First-principles data

bare W(110), reaction MoO2Cl2 → MoO2Cl* + Cl* at a full inhibitor layer of butylphosphonic acid (bound by BuPO3H2 → PC4H10O3* + ½ H2; 5.4 per nm²), less one molecule per cell,, 1.48 nm² cell
functional: r2SCAN+rVV10
remark: not checked against measurements; the inhibitors move aside, over an unknown barrier; the reference layer relaxed to a lower form; the top may be a constrained point on the way into the layer
transition-state energy (relative to the separated reactants): -0.70 eV

pristine (100) surface of TiN, reaction RuCp2 → C10H9Ru* + H* (by C-H scission, on the surface's metal atoms; RuCp2 = bis(cyclopentadienyl)ruthenium) at a full inhibitor layer of acetylacetone (enol) (bound by Hacac → C5H7O2* + ½ H2; 3.4 per nm²), 1.78 nm² surface unit cell
functional: rev-vdW-DF2//r2SCAN+rVV10
remark: not checked against measurements; from a constrained structure, not a true saddle
transition-state energy (relative to the separated reactants): 5.29 eV
activation barrier (from the adsorbed state): 5.80 eV
shift of the transition-state energy by the inhibitor (inhibited less uninhibited surface, each at its best site): 4.46 eV

clean (0001) facet of Ru, reaction HfCp(NMe2)3 → C11H22HfN3* + H* (by C-H scission; HfCp(NMe2)3 = (cyclopentadienyl)tris(dimethylamido)hafnium) at a full inhibitor layer of benzaldehyde (bound by benzaldehyde → C7H5O* + ½ H2; 2.5 per nm²), 1.57 nm² surface unit cell
functional: optB88-vdW//r2SCAN+rVV10
remark: not checked against measurements
transition-state energy (relative to the separated reactants): 0.17 eV
activation barrier (from the adsorbed state): 1.35 eV
shift of the transition-state energy by the inhibitor (inhibited less uninhibited surface, each at its best site): 2.35 eV

amorphous SiO2 with 4.1 OH/nm², reaction O-H* + Ru(dmpd)2 → O-Ru(dmpd)* + Hdmpd (Ru(dmpd)2 = bis(2,4-dimethylpentadienyl)ruthenium) at a full inhibitor layer of bis(dimethylamino)dimethylsilane (bound by SiMe2(NMe2)2 + H* → SiC4H12N* + C2H7N; 2.1 per nm²), 1.45 nm² surface unit cell
functional: rev-vdW-DF2//r2SCAN+rVV10
remark: not checked against measurements; from a constrained structure, not a true saddle; one patch of a glass that a learned potential made; the slab has a lower form
transition-state energy (relative to the separated reactants): 1.10 eV
activation barrier (from the adsorbed state): 1.92 eV
shift of the transition-state energy by the inhibitor (inhibited less uninhibited surface, each at its best site): 0.92 eV

amorphous TiO2 with 4.1 OH/nm², reaction O-H* + HfCl4 → O-HfCl3* + HCl at a full inhibitor layer of trimethoxy(propyl)silane (bound by Si(nPr)(OMe)3 + H* → SiC5H13O2* + CH4O; 2.0 per nm²), less one molecule per cell,, 1.46 nm² surface unit cell
functional: HSE06-D3(BJ)//r2SCAN+rVV10
remark: not checked against measurements; an unconfirmed saddle; one patch of a glass that a learned potential made
transition-state energy (relative to the separated reactants): -1.37 eV
activation barrier (from the adsorbed state): 0.72 eV
shift of the transition-state energy by the inhibitor (inhibited less uninhibited surface, each at its best site): 0.30 eV

amorphous HfO2 with 6.7 OH/nm², reaction O-[C3H9Si]* + HfCpCl3 → O-Hf(C5H5)Cl2* + [C3H9Si]Cl (HfCpCl3 = trichloro(cyclopentadienyl)hafnium) at a full inhibitor layer of (dimethylamino)trimethylsilane (bound by SiMe3(NMe2) + H* → SiC3H9* + C2H7N; 2.5 per nm²), less one molecule per cell,, 1.19 nm² surface unit cell
functional: HSE06-D3(BJ)//r2SCAN+rVV10
remark: not checked against measurements; one patch of a glass that a learned potential made
transition-state energy (relative to the separated reactants): 0.84 eV
activation barrier (from the adsorbed state): 2.35 eV
reaction energy (from the separated reactants to the adsorbed products): -0.60 eV
reaction energy (from the separated reactants to the separated products): -0.26 eV

amorphous Al2O3 with 7.2 OH/nm², reaction [C4H9O3P]H* + Ru(EtCp)2 → [C4H9O3P]Ru(EtCp)* + EtCpH (Ru(EtCp)2 = bis(ethylcyclopentadienyl)ruthenium) at a full inhibitor layer of butylphosphonic acid (bound by BuPO3H2 + OH* → PC4H10O3* + H2O; 5.4 per nm²), less one molecule per cell,, 1.11 nm² surface unit cell
functional: rev-vdW-DF2//r2SCAN+rVV10
remark: not checked against measurements; one patch of a glass that a learned potential made; the reference layer relaxed to a lower form; the slab has a lower form
transition-state energy (relative to the separated reactants): 1.59 eV
activation barrier (from the adsorbed state): 2.33 eV
reaction energy (from the separated reactants to the adsorbed products): 0.80 eV
reaction energy (from the separated reactants to the separated products): 1.46 eV

a-Si3N4 with an areal density of 4.3 per nm² for NH2 and 4.3 per nm² for NH, reaction Mo(CO)6 → MoC6O6(NH2)* (in which the surface's Si-N bond parts, with what it took from the surface in brackets) at a full inhibitor layer of butylamine (bound by BuNH2 → C4H11N*; 1.7 per nm²), 1.16 nm² surface unit cell
functional: HSE06-D3(BJ)//r2SCAN+rVV10
remark: not checked against measurements; its edge-sharing tetrahedra may be unusually reactive; one patch of a glass that a learned potential made; the slab has a lower form
transition-state energy (relative to the separated reactants): 0.33 eV
activation barrier (from the adsorbed state): 0.97 eV
shift of the transition-state energy by the inhibitor (inhibited less uninhibited surface, each at its best site): -0.54 eV
reaction energy (from the separated reactants to the adsorbed products): -0.75 eV

clean (111) facet of Cu, reaction MoCl5 → MoCl5* (between the inhibitors) at a full inhibitor layer of acetic acid (bound by AcOH → C2H3O2* + ½ H2; 6.7 per nm²), less one molecule per cell,, 1.48 nm² surface unit cell
functional: r2SCAN+rVV10
remark: not checked against measurements; the inhibitors move aside, over an unknown barrier; the top may be a constrained point on the way into the layer
transition-state energy (relative to the separated reactants): -1.36 eV

hydroxylated monoclinic ZrO2(-111), with 4.5 bridging OH per nm², reaction [C6H5N]H* + HfCl4 → [C6H5N]HfCl3* + HCl at a full inhibitor layer of aniline (bound by aniline + OH* → C6H6N* + H2O; 2.3 per nm²), less one molecule per cell,, 1.33 nm² cell
functional: rev-vdW-DF2//r2SCAN+rVV10
remark: not checked against measurements; a higher saddle may lie on the way; from a constrained structure, not a true saddle
transition-state energy (relative to the separated reactants): -0.97 eV
activation barrier (from the adsorbed state): 1.47 eV

organosilicate glass (SiCOH) with CH3/Si = 1 (Si22C22O33H66 model), reaction Si-CH3 + NH3 → Si-NH2 + CH4 of one molecule with one Si-CH3 bond, lowest among the bonds of this kind examined
functional: r2SCAN on r2SCAN+rVV10 geometries
remark: barely checked against measurements; the glass is a bond-switching model; probably about 0.2 eV too low, to judge by coupled cluster on molecules; the molecule may have easier ways to react
transition-state energy (relative to the free gas and the empty glass): 1.86 eV